Computed values

Formula, Case, Method, Remark, Result
gaseous CoH(iPr-amd)⁺, "quintet, cation of: (N,N'-diisopropylacetamidinato)hydridocobalt", ωB97M-V//ωB97X-D3(BJ), "the singlet is spin-contaminated, so the true gap may differ much; a ground state's spin is unsure", electronic energy of the singlet relative to the quintet 0.51 eV
"bare θ-TaN(0001), ending in Ta", "ordered monolayer of the carboxylic acid C7H6O2 (R-COOH → RCOO* + ½ H2, R = phenyl), 3.84 molecules per nm², 2 per cell", BEEF-vdW on rev-vdW-DF2 geometries, not checked against measurements, work function of the uncoated surface 5.25 eV